DFT results

FeB-type hafnium monosilicide, 600 K / r2SCAN / median heat-carrier MFP: 73 nm / median vg of heat-carrying phonons: 2.6 km s⁻¹ / median lifetime of heat-carrying phonons: 30 ps
SrZnSnSe₄ (space group Ama2) / r2SCAN+rVV10 and r2SCAN (remark: signs depend on the cell's orientation) / piezoelectric polarisation per unit strain, e15: 0.06 C m⁻² / piezoelectric polarisation per unit strain, e24: -0.13 C m⁻² / piezoelectric polarisation per unit strain, e31: -0.03 C m⁻² / piezoelectric polarisation per unit strain, e32: -0.11 C m⁻² / piezoelectric polarisation per unit strain, e33: -0.02 C m⁻²
BaBiO(BO3) (space group Pnma), electrons / r2SCAN + SOC / Seebeck coefficient (1e+18 cm⁻³ doping, 300 K): -580 μV K⁻¹ / Seebeck coefficient (1e+19 cm⁻³ doping, 300 K): -384 μV K⁻¹ / Seebeck coefficient (1e+20 cm⁻³ doping, 300 K): -204 μV K⁻¹ / Seebeck coefficient (1e+21 cm⁻³ doping, 300 K): -99 μV K⁻¹
antiperovskite lithium oxybromide, 300 K / r2SCAN / phonon frequency at 50% of cumulative κ_lat (grain size 100 nm): 97 cm^-1 / phonon frequency at 90% of cumulative κ_lat (grain size 100 nm): 360 cm^-1